First-principles data

formula; symmetry; functional; formation enthalpy [eV/atom]
In₂Mg₂Se₅; P-3m1, no. 164; rev-vdW-DF2; -0.85
InBa₂; Pnma, no. 62; r2SCAN+rVV10; -0.43
BaCo(PO4)F; P212121; r2SCAN+U+rVV10; -2.79
OsP₄; C222₁, no. 20; r²SCAN; -0.43
Ag₈SiS₆; Pna2₁, no. 33; r²SCAN; -0.29
TaSc₃N₄; Cmmm, no. 65; r²SCAN; -2.00
ScSbO₄; Cmmm, no. 65; r2SCAN+rVV10; -2.62
Y3Mg2Zn9; Immm; r2SCAN+rVV10; -0.35
VThTlTe₅; Pmma, no. 51; r²SCAN; -0.78
ZnCd₂S₃; Cmc2₁, no. 36; HSE; -0.84
MgK₂SiTe₄; I-42m, no. 121; HSE; -0.84
wurtzite-stannite CdLi₂GeS₄; -; r2SCAN+rVV10; -1.00
Sn₄P₃; R-3m, no. 166; optB86b-vdW; -0.08
InGa2Te3; C2/m; r2SCAN+rVV10; -0.30
CuPtPd₂; Cmmm, no. 65; r²SCAN; -0.10
IrYGe; Pnma, no. 62; r2SCAN+rVV10; -1.02